1T-titanium(IV) sulfide, Ru at the Ti position (Ru<sub>Ti</sub>), 1 of 9 replaced; r2SCAN+rVV10; substitutional energy: 3.8 eV
ZrNiSi<sub>2</sub> (Cmcm, no. 63), Cu at the Ni position (Cu<sub>Ni</sub>), 1 of 8 replaced; PBEsol (remark: doubtful: it relaxed to a cell whose proportions differ from the given one's by over 8%); substitutional energy: 1.4 eV
Ca<sub>2</sub>Ir<sub>2</sub>GaAl (C2/c, no. 15), Ru at the Ir position (Ru<sub>Ir</sub>), 1 of 8 replaced; PBEsol; substitutional energy: 1.2 eV
delta-Al<sub>3</sub>Ni<sub>2</sub>, Sc at the Al position (Sc<sub>Al</sub>) (6-fold site), 1 of 18 replaced; WC (remark: doubtful: it includes the strain energy of another functional's geometry); substitutional energy: 0.7 eV
YRh4Ga6 (P-6m2), Fe substituting for Rh (10-fold site), 1 in 12; PBEsol; substitutional energy: 1.6 eV
Hf2VPd2Ni2As4 (Pm), In substituting for Pd (10-fold site), 1 in 6; r2SCAN; substitutional energy: 2.2 eV
Zr4Ru7Si6 (Im-3m), Ti substituting for Zr, 1 in 8; r2SCAN+SOC; substitutional energy: 0.6 eV
chalcopyrite zinc silicon phosphide, Na at the Zn position (Na<sub>Zn</sub>), 1 of 8 replaced; PET-OMat-S (machine-learned potential); substitutional energy: 1.6 eV
Zr<sub>5</sub>Sn<sub>3</sub> (P6<sub>3</sub>/mcm, no. 193), Al at the Sn position (Al<sub>Sn</sub>), 1 of 12 replaced; r2SCAN; substitutional energy: 0.4 eV
In<sub>4</sub>Au<sub>3</sub>SnBi (P3m1, no. 156), Pb at the In position (Pb<sub>In</sub>) (site 2 of 4), 1 of 16 replaced; HSE06; substitutional energy: 0.4 eV
Rb<sub>3</sub>RhH<sub>6</sub> (Fm-3m, no. 225), Sr at the Rb position (Sr<sub>Rb</sub>) (6-fold site), 1 of 12 replaced; r2SCAN; substitutional energy: 0.9 eV
OsCl<sub>4</sub> (osmium tetrachloride) (Cmmm, no. 65), vanadium at the Os position, 1 of 6 replaced; HSE06+D3(BJ) (remark: doubtful: it includes the strain energy of another functional's geometry); substitutional energy: -3.9 eV
SnHg<sub>3</sub>Se<sub>4</sub> (I-42m, no. 121), Al at the Sn position (Al<sub>Sn</sub>), 1 of 4 replaced; HSE06; substitutional energy: -1.0 eV
In5GaAs2Sb4 (Pm), P substituting for Sb (site 4 of 4), 1 in 8; r2SCAN+SOC (remark: doubtful: it includes the strain energy of another functional's geometry); substitutional energy: 0.0 eV
keithconnite (Pd<sub>20</sub>Te<sub>7</sub>), Au at the Pd position (Au<sub>Pd</sub>) (site 3 of 4), 1 of 20 replaced; r2SCAN; substitutional energy: 0.6 eV
V<sub>5</sub>Al<sub>3</sub> (C2/m, no. 12), Mo at the vanadium position (Mo<sub>V</sub>) (next to 4 Al and 8 V), 1 of 20 replaced; PET-OMat-S (machine-learned potential); substitutional energy: 0.3 eV
FeSn2 (Fmmm), Cd substituting for Sn (site 2 of 2), 1 in 24; MACE-MPA-0 (machine-learned potential); substitutional energy: 0.3 eV
SrBiNO5 (P1), As substituting for Bi, 1 in 4; r2SCAN+D3(BJ)-ATM; substitutional energy: 0.5 eV
Zr<sub>3</sub>Fe (Cmcm, no. 63), Ru at the Fe position (Ru<sub>Fe</sub>), 1 of 6 replaced; HSE06; substitutional energy: -2.2 eV
HfTaC2 (R-3m), W substituting for Ta, 1 in 7; rev-vdW-DF2; substitutional energy: 1.6 eV
BaIrGa<sub>6</sub> (P4/mmm, no. 123), La at the Ba position (La<sub>Ba</sub>), 1 of 4 replaced; HSE06; substitutional energy: -1.0 eV
InGa<sub>2</sub>Sb<sub>3</sub> (C2, no. 5), Hg at the In position (Hg<sub>In</sub>), 1 of 6 replaced; r2SCAN (remark: doubtful: it includes the strain energy of another functional's geometry); substitutional energy: 0.3 eV
wurtzite AlN (P63mc), Ag substituting for Al, 1 in 36; LDA (remark: doubtful: it includes the strain energy of another functional's geometry); substitutional energy: 8.0 eV
ScMnRh2 (P4/mmm), Zr substituting for Sc, 1 in 8; r2SCAN; substitutional energy: -0.1 eV